Computed values

r²SCAN-D4/SMD//B3LYP-D4 with no outer waters predicts that the aqueous conversion of [MoF2(OH)2(H2O)2] (distorted octahedral, triplet) to [MoOF2(H2O)3] (octahedral, singlet) (balanced by liquid water) (remark: not checked against measurements) has a standard Gibbs energy change (ΔG°, 25 °C) of 63.8 kJ/mol.
ωB97M-V/SMD//B3LYP-D4 with no outer waters predicts that the aqueous conversion of [Co(C2H7NO)(H2O)4]³⁺ (octahedral, singlet, ligand bound by 1 alcohol OH and 1 amine N, protonated at coordinated alcohol O) to [Co(C2H7NO)(H2O)5]³⁺ (octahedral, singlet, ligand bound by 1 amine N, protonated at alcohol O) (balanced by liquid water; ligand, in any protonation state: ethanolamine) (remark: not checked against measurements) has a standard Gibbs energy change (ΔG°, 25 °C) of 22.2 kJ/mol.
PBE0-D3(BJ)/SMD//B3LYP-D4 with no outer waters predicts that the aqueous conversion of [Fe(C6H4O2)2(H2O)2]⁻ (distorted octahedral, sextet, ligand bound by 4 phenolic O) to [Fe(C6H4O2)(C6H5O2)(OH)(H2O)]⁻ (square pyramidal, sextet, ligand bound by 3 phenolic O, protonated at phenolic O) (balanced by liquid water; ligand, in any protonation state: catecholate) (remark: not checked against measurements) has a standard Gibbs energy change (ΔG°, 25 °C) of 12.4 kJ/mol.
ωB97M-V/SMD//B3LYP-D4 with 12 explicit outer waters and a learned potential's vibrations predicts that the aqueous conversion of [BiCl(OH)(H2O)4]⁺ (pentagonal pyramidal, singlet) to [BiCl(OH)(H2O)5]⁺ (pentagonal bipyramidal, singlet) (balanced by liquid water) (remark: not checked against measurements; unsure by about 10 kJ/mol) has a standard Gibbs energy change (ΔG°, 25 °C) of 23.0 kJ/mol.
PBE0-D3(BJ)/SMD//B3LYP-D4 with no outer waters gives the aqueous conversion of [Ca(C2H3O2)(H2O)6]⁺ (dodecahedral, singlet, ligand bound by 2 carboxyl O) to [Ca(C2H3O2)(H2O)5]⁺ (pentagonal bipyramidal, singlet, ligand bound by 2 carboxyl O) (balanced by liquid water; ligand, in any protonation state: acetate) (remark: not checked against measurements) a standard Gibbs energy change (ΔG°, 25 °C) of -7.5 kJ/mol.
LC-ωPBE-D3(BJ)/SMD//B3LYP-D4 with no outer waters predicts that the aqueous conversion of [Cu(C6H5O2)(H2O)3]⁺ (square pyramidal, doublet, ligand bound by 1 phenolic O and 1 phenolic OH, protonated at coordinated phenolic O) to [Cu(C6H5O2)(H2O)4]⁺ (square pyramidal, doublet, ligand bound by 1 phenolic O, protonated at phenolic O) (balanced by liquid water; ligand, in any protonation state: catecholate) (remark: not checked against measurements) has a standard Gibbs energy change (ΔG°, 25 °C) of 10.6 kJ/mol.
ωB97M-V/SMD//B3LYP-D4 with 12 explicit outer waters and a learned potential's vibrations gives the aqueous conversion of [Ca(OH)2(H2O)6] (square antiprismatic, singlet) to [Ca(OH)2(H2O)4] (octahedral, singlet) (balanced by liquid water) (remark: not checked against measurements; unsure by about 10 kJ/mol) a standard Gibbs energy change (ΔG°, 25 °C) of 12.0 kJ/mol.
LC-ωPBE-D3(BJ)/SMD//B3LYP-D4 with no outer waters predicts that the aqueous conversion of [Zn(C2HO4)(H2O)4]⁺ (octahedral, singlet, ligand bound by 2 carboxyl O, protonated at carboxyl O) to [Zn(C2HO4)(H2O)3]⁺ (trigonal bipyramidal, singlet, ligand bound by 2 carboxyl O, protonated at carboxyl O) (balanced by liquid water; ligand, in any protonation state: oxalate) (remark: not checked against measurements) has a standard Gibbs energy change (ΔG°, 25 °C) of 5.5 kJ/mol.
ωB97M-V/SMD//B3LYP-D4 with no outer waters gives the aqueous conversion of [MoF4(OH)2]²⁻ (octahedral, triplet) to [MoOF4(H2O)]²⁻ (octahedral, singlet) (balanced by liquid water) (remark: not checked against measurements) a standard Gibbs energy change (ΔG°, 25 °C) of 67.6 kJ/mol.
LC-ωPBE-D3(BJ)/SMD//B3LYP-D4 with no outer waters gives the aqueous conversion of C6H8NO6⁻ (singlet, protonated at amine N and carboxyl O) to C6H8NO6⁻ (singlet, closed by a hydrogen bond from an acidic OH to another of its oxygens, protonated at amine N and carboxyl O) (ligand, in any protonation state: nitrilotriacetate) (remark: not checked against measurements) a standard Gibbs energy change (ΔG°, 25 °C) of 3.1 kJ/mol.
ωB97M-V/SMD//B3LYP-D4 with 12 explicit outer waters and a learned potential's vibrations predicts that the aqueous conversion of [MoO(NH2OH)(OH)3] (square pyramidal, doublet, ligand bound by 1 O on N, protonated at amine N) to [MoO(NH2OH)(OH)3(H2O)] (octahedral, doublet, ligand bound by 1 O on N, protonated at amine N) (balanced by liquid water; ligand, in any protonation state: hydroxylamine) (remark: not checked against measurements; unsure by about 10 kJ/mol) has a standard Gibbs energy change (ΔG°, 25 °C) of 0.0 kJ/mol.
PBE0-D3(BJ)/SMD//B3LYP-D4 with no outer waters predicts that the aqueous conversion of [Co(NO3)2(H2O)3] (distorted pentagonal bipyramidal, quartet, ligand bound by 4 O) to [Co(NO3)2(H2O)3] (octahedral, quartet, ligand bound by 3 O) (ligand, in any protonation state: nitrate) (remark: not checked against measurements) has a standard Gibbs energy change (ΔG°, 25 °C) of -0.8 kJ/mol.
PBE0-D3(BJ)/SMD//B3LYP-D4 with no outer waters gives the aqueous conversion of [Ni(C6H5O3)(H2O)4]⁺ (octahedral, triplet, ligand bound by 1 carbonyl O and 1 phenolic O) to [Ni(C6H5O3)(H2O)3]⁺ (square pyramidal, triplet, ligand bound by 1 carbonyl O and 1 phenolic O) (balanced by liquid water; ligand, in any protonation state: maltolate) (remark: not checked against measurements) a standard Gibbs energy change (ΔG°, 25 °C) of 15.6 kJ/mol.
ωB97M-V/SMD//B3LYP-D4 with no outer waters gives the aqueous conversion of [Sn(NO3)(OH)3(H2O)2] (octahedral, singlet, ligand bound by 1 O) to [Sn(NO3)(OH)3(H2O)] (trigonal bipyramidal, singlet, ligand bound by 1 O) (balanced by liquid water; ligand, in any protonation state: nitrate) (remark: not checked against measurements) a standard Gibbs energy change (ΔG°, 25 °C) of 10.8 kJ/mol.
PBE0-D3(BJ)/SMD//B3LYP-D4 with no outer waters gives the aqueous conversion of [VO(H2O2)(O2)(H2O)3]⁺ (distorted pentagonal bipyramidal, singlet, ligand bound by 2 O and 1 OH, protonated at O and coordinated O) to [VO(H2O2)(O2)(H2O)2]⁺ (pentagonal pyramidal, singlet, ligand bound by 2 O and 1 OH, protonated at O and coordinated O) (balanced by liquid water; ligand, in any protonation state: peroxide) (remark: not checked against measurements) a standard Gibbs energy change (ΔG°, 25 °C) of 6.0 kJ/mol.
ωB97M-V/SMD//B3LYP-D4 with no outer waters predicts that the aqueous conversion of [Cu(CH2N5)(H2O)5]⁺ (octahedral, doublet, ligand bound by 1 ring N) to [Cu(CH2N5)(H2O)4]⁺ (square pyramidal, doublet, ligand bound by 1 ring N) (balanced by liquid water; ligand, in any protonation state: 5-aminotetrazolate) (remark: not checked against measurements) has a standard Gibbs energy change (ΔG°, 25 °C) of 1.8 kJ/mol.